{"compound": "cubic PdAgAu₂", "space_group": "Fm3̄m", "system": "Au-197 Mossbauer data", "method": "r2SCAN", "nuclear quadrupole splitting of Au [mm/s]": 0.00}
{"compound": "α-LuAlB₄", "method": "r2SCAN", "B 2p PDOS per atom integrated over occupied states": 2.6, "occupied B 2p band center relative to the Fermi level [eV]": -5.14}
{"compound": "AcTiAsO2", "space_group": "Cmcm", "method": "r2SCAN", "solar absorptance of an opaque sample [%]": 66, "T_lum (film thickness 10 nm) [%]": 50, "hyperbolic spectral bandwidth Δ(ħω) [eV]": 0.00, "avg. Im ε_inter for λ from 800 to 2500 nm": 8.7}
{"compound": "Y5RhGa2", "space_group": "Pbam", "method": "r2SCAN", "optical reflectivity R at 450 nm [%]": 42, "optical reflectivity R at 550 nm [%]": 53, "optical reflectivity R at 633 nm [%]": 55, "optical reflectivity R at 650 nm [%]": 54}
{"compound": "PbS", "space_group": "Cmcm", "method": "r2SCAN+rVV10", "hull distance [meV atom⁻¹]": 19, "energy of cohesion [eV/atom]": 3.74, "volumetric mass density [g/cm³]": 7.70, "formation energy per atom including spin-orbit coupling [eV/atom]": -0.543, "expt.": "PbS (Fm-3m): cohesive energy = 574.2 kJ/mol (standard enthalpy of atomisation at 298 K), formation enthalpy = -100.4 kJ/mol, or -0.5203 eV/atom (298 K); PbS (galena, Fm-3m): density = 7.597 g/cm³ (at STP)"}
{"compound": "cubic Na₂MoO₃(SeO₃)", "space_group": "P2₁3", "method": "r2SCAN", "shear modulus G [GPa]": 24.9, "Young's modulus [GPa]": 63.4, "lateral contraction ratio ν": 0.27, "volumetric mass density [g/cm³]": 3.63, "hydrostatic bulk modulus [GPa]": 47.0, "elastic anisotropy (universal index)": 0.35}
{"compound": "orthorhombic CaSeO₄", "space_group": "Cmcm", "method": "r2SCAN", "CBM effective mass [m0]": 0.61}
{"compound": "monoclinic W₂N₃", "space_group": "Cm", "method": "r2SCAN", "average QTAIM atomic volume of W [Å3]": 10.4, "average QTAIM atomic volume of N [Å3]": 11.2}
{"compound": "tetragonal EuYbHg₂Bi₄", "space_group": "I4mm", "method": "r2SCAN+rVV10", "Hg–Bi nearest-neighbor distance [Å]": 3.16, "Yb–Hg nearest-neighbor distance [Å]": 3.37, "shortest Bi–Bi bond length [Å]": 3.38, "Eu–Bi nearest-neighbor distance [Å]": 3.40}
{"compound": "sternbergite (AgFe₂S₃)", "method": "r2SCAN", "C44 [GPa]": 5.9, "C55 [GPa]": 10.8, "C66 [GPa]": 21.2}
{"compound": "triclinic AuTc(PO₄)₂", "space_group": "P1̄", "method": "r2SCAN", "magnetic moment at the Au site [Bohr magnetons]": -0.42, "magnetic moment at the Tc site [Bohr magnetons]": 1.61}
{"compound": "tetragonal NbBi₂", "space_group": "I4/mcm", "method": "r2SCAN+rVV10", "reflectance dip wavelength [nm]": 510, "dip reflectivity R_dip [%]": 51}